## SnB2TiO6 in R-3, no. 148, Ti-site Ta, on 1 of 4 sublattice sites
PBEsol results
total spin magnetic moment of the cell: 1 μB
maximum spin magnetic moment on a single atom: 0.250 μB